{"formula": "gas-phase dissociative ionization e⁻ + Ru(CO)3(tBu-dad) → Ru(CO)2(tBu-dad)⁺ + CO + 2 e⁻", "case": "tBu-dad: 1,4-di-tert-butyl-1,4-diazabutadiene", "xc": "ωB97M-V//ωB97X-D3(BJ)", "remark": "not checked against measurements; far from the other functionals", "thermodynamic threshold energy at 0 K [eV]": 6.80}
{"formula": "dissociative ionization of gaseous AlHF into AlH + F⁺ + 2 e⁻ by electron impact", "xc": "B2GP-PLYP-D3(BJ)//ωB97X-D3(BJ)", "remark": "not checked against measurements", "thermodynamic threshold energy at 0 K [eV]": 22.68}
{"formula": "gas-phase dissociative ionization e⁻ + LaCl3(SMe2) → LaCl3 + Me2S⁺ + 2 e⁻", "xc": "ωB97M-V//ωB97X-D3(BJ)", "remark": "not checked against measurements", "thermodynamic threshold energy at 0 K [eV]": 9.64}
{"formula": "gas-phase dissociative electron attachment e⁻ + MoO2Cl(OiPr) → MoOCl(OiPr)⁻ + O", "xc": "B2GP-PLYP-D3(BJ)//ωB97X-D3(BJ)", "remark": "not checked against measurements", "thermodynamic threshold energy at 0 K [eV]": 5.20}
{"formula": "gas-phase DEA reaction HfCl₄(OH₂) + e⁻ → HfCl₃(OH₂)⁻ + Cl", "xc": "r2SCAN-D4//ωB97X-D3(BJ)", "remark": "not checked against measurements", "thermodynamic threshold energy at 0 K [eV]": 4.23}
{"formula": "gas-phase dissociative ionization e⁻ + SiH2(SMe) → SiH2 + SMe⁺ + 2 e⁻", "xc": "CCSD(T)//ωB97X-D3(BJ)", "remark": "not checked against measurements", "thermodynamic threshold energy at 0 K [eV]": 11.90}
{"formula": "gas-phase dissociative electron attachment e⁻ + HfCl3(OEt) → HfCl3⁻ + OEt", "xc": "PBE0-D3(BJ)//ωB97X-D3(BJ)", "remark": "not checked against measurements; a structure keeps a stray imaginary mode", "thermodynamic threshold energy at 0 K [eV]": 3.98}
{"formula": "gas-phase dissociative electron attachment e⁻ + ZrCp(OH) → ZrCp⁻ + OH", "xc": "CCSD(T)//ωB97X-D3(BJ)", "remark": "not checked against measurements", "thermodynamic threshold energy at 0 K [eV]": 4.92}
{"formula": "gas-phase dissociative electron attachment e⁻ + WO2(OMe)2 → WO2(OMe) + OCH3⁻", "xc": "B2GP-PLYP-D3(BJ)//ωB97X-D3(BJ)", "remark": "not checked against measurements", "thermodynamic threshold energy at 0 K [eV]": 3.24}
{"formula": "the gas-phase dissociative ionization e⁻ + SiH3(nBu) → SiH2(nBu)⁺ + H + 2 e⁻", "xc": "r2SCAN-D4//ωB97X-D3(BJ)", "remark": "not checked against measurements", "thermodynamic threshold energy at 0 K [eV]": 10.48}
{"formula": "the gas-phase ion-pair formation e⁻ + Te(vinyl)Cl → TeCl⁻ + C2H3⁺ + e⁻", "xc": "B2GP-PLYP-D3(BJ)//ωB97X-D3(BJ)", "remark": "not checked against measurements", "thermodynamic threshold energy at 0 K [eV]": 8.92}
{"formula": "H⁻ + SiO(OH)⁺ ion-pair channel of gas-phase Si(O)H(OH) under electron impact", "xc": "CCSD(T)//ωB97X-D3(BJ)", "remark": "not checked against measurements", "thermodynamic threshold energy at 0 K [eV]": 12.13}
{"formula": "gas-phase dissociative electron attachment e⁻ + toluene → CH2Ph⁻ + H", "xc": "r2SCAN-D4//ωB97X-D3(BJ)", "remark": "not checked against measurements", "thermodynamic threshold energy at 0 K [eV]": 2.79}
{"formula": "the gas-phase dissociative electron attachment e⁻ + InH2F → InH2 + F⁻", "xc": "ωB97M-V//ωB97X-D3(BJ)", "remark": "not checked against measurements", "thermodynamic threshold energy at 0 K [eV]": 1.76}
{"formula": "gas-phase dissociative ionization e⁻ + Te(NMe2)(OH) → Te(OH)⁺ + NMe2 + 2 e⁻", "xc": "r2SCAN-D4//ωB97X-D3(BJ)", "remark": "not checked against measurements", "thermodynamic threshold energy at 0 K [eV]": 10.31}
{"formula": "O⁻ + FeF⁺ ion-pair channel of gas-phase FeOF under electron impact", "xc": "B2GP-PLYP-D3(BJ)//ωB97X-D3(BJ)", "remark": "not checked against measurements; a ground state's spin is unsure", "thermodynamic threshold energy at 0 K [eV]": 11.26}